Calculated properties

- Si•(O₂Si) dangling bond near the Si(111)/SiO2 boundary, 1.4 Å into the amorphous SiO2 from interface 1, total charge 0, reaction: Si• + HCl → Si-Cl + H: HISS (remark: one path at one site in one model; the released atom ends up bonded, not free; an end point may not be fully relaxed; the path dips below its start; not checked against measurements) ΔE = E_final − E_initial -1.34 eV
- clean AlAs (110) facet, neutral N atom on As's site, surface supercell of 1.36 nm²: r²SCAN+rVV10 average bond length between N in the outermost atomic layer and its host neighbors 1.85 Å, mean distance from N in the second atomic layer to its bonded host neighbours 1.99 Å, mean N–host bond length with N two atomic layers below the topmost layer 2.02 Å, mean length of the N atom's bonds to the host in the fourth atomic layer 2.01 Å, average N–host bond length for N in the sixth atomic layer 2.02 Å
- SiH2(NEt2)2 adsorbed on a free monolayer of h-BN, molecular adsorption, coverage 0.74 nm⁻²: r²SCAN+rVV10 shortest non-bonded adsorbate H to surface B distance 2.57 Å
- GaAs (gallium arsenide) (No. 216), Si_As at the As core of the Lomer edge dislocation, Burgers vector 1/2⟨110⟩, line along ⟨110⟩, glide plane (001), core structure: 5/7 ring, one defect per 16.0 Å of line: r2SCAN (remark: this method missed its lab check in Si; the clean dislocation would itself be charged; includes the potential of a charged line, which depends on the cell; the crystal between the cell's cores is strongly sheared) binding energy to the dislocation in charge state -1 (positive = attractive) 0.79 eV
- gaseous PtHMe(cod), name: (1,5-cyclooctadiene)hydrido(methyl)platinum: G0W0@ωB97X-D3(BJ)//ωB97X-D3(BJ) (remark: not checked against measurements) binding energy of occupied level 19, counted from the highest, with levels of like energy grouped 20.7 eV, binding energy of occupied level 20, counted from the highest, with levels of like energy grouped 21.9 eV, binding energy of occupied level 21, counted from the highest, with levels of like energy grouped 22.7 eV, binding energy of occupied level 22, counted from the highest, with levels of like energy grouped 24.8 eV, binding energy of occupied level 23, counted from the highest, with levels of like energy grouped 26.4 eV
- ZnInGaO4 (R3m), Sr on Zn's site, ordered model, neutral, 1e20 defects/cm³: HSE06 (partly with r²SCAN force constants) + T-matrix and Boltzmann transport (remark: the same calculation in r2SCAN missed its lab check; the real, disordered material conducts heat much less well) average phonon-defect relaxation rate 1/τ at 0.5 THz, force-constant change only 0.13 ns⁻¹, average phonon-defect relaxation rate 1/τ at 1 THz, force-constant change only 2.4 ns⁻¹, average phonon-defect relaxation rate 1/τ at 1.5 THz, force-constant change only 29 ns⁻¹, average phonon-defect relaxation rate 1/τ at 2 THz, force-constant change only 66 ns⁻¹, average phonon-defect relaxation rate 1/τ at 3 THz, force-constant change only 60 ns⁻¹, average phonon-defect relaxation rate 1/τ at 4 THz, force-constant change only 38 ns⁻¹
- cubic Y2O3 (Ia-3), Cl on O's site, charge 0, spin 1/2, about C1 symmetry, nucleus: Y with 6 O at 2.24 to 2.38 Å, 3.65 Å from the atom with the most spin: HSE06 (remark: hardly checked against measurements for such a metal; the orbital term is left out, and may be large; the isotropic part lacks core polarization) ⁸⁹Y principal hyperfine coupling constant (smallest in magnitude) -12.8 MHz, ⁸⁹Y hyperfine A-tensor eigenvalue of second-largest magnitude -13.8 MHz, ⁸⁹Y hyperfine A-tensor eigenvalue of largest magnitude -20.8 MHz
- Al-doped antipolar orthorhombic Pbca Hf0.25Zr0.75O2 with 6.25% Al on the cation sites and 1.56% charge-compensating O vacancies on the O sites, fully relaxed, single Zr23Hf7Al2O63 SQS: r²SCAN+rVV10 V per cation 33.14 Å³